Calculated properties

Q: What does SevenNet-l3i5 (machine-learned potential) give for V6WNb (space group P4/mmm)?
A: The mean atomic volume is 14 Å³ per atom.

Task: estimate the HISS result for NiWSe4 (nickel tungsten selenide) (space group P2/c, monoclinic) (uniaxial strain ∥ [100]: +1.5%).
Answer: near-Fermi-level density of states (DOS, window half-width ≈ 0.4 eV) 0.449 states/eV per atom

Task: estimate the r²SCAN result for PbSnO3 (lead tin oxide) (space group C2/m, monoclinic) (at 6 gigapascals).
Answer: ΔH relative to Fd-3m -91.67 meV/atom

Task: estimate the r²SCAN result for spinel CdGa2O4 (space group Fd-3m) (at 4 GPa).
Answer: mean atomic volume 11 Å³ per atom